Computed values

r2SCAN+rVV10 run on (0001) surface of β-Si3N4 with NH2 and NH coverages of 6.0 and 6.0 nm⁻², Hf atom (in C6H16HfN2; bonded to 2 N, and to 3 N of the surface) of the adsorbed product of the step N-H* + N-Hf(NEtMe)3* → (N)2Hf(NEtMe)2* + HNEtMe (earlier: Hf(NEtMe)4 binds at N-H and loses NEtMe as HNEtMe), surface coverage 0.67 nm⁻² (remark: the product may have lower forms) finished: min. Hf-N bond distance = 2.05 Å, largest bonded Hf–N distance = 2.06 Å, distance from Hf to the nearest surface N atom = 2.10 Å, d_max(Hf–N) to the surface = 2.49 Å, height h above the top non-H atom of the adsorbate-free slab = 1.1 Å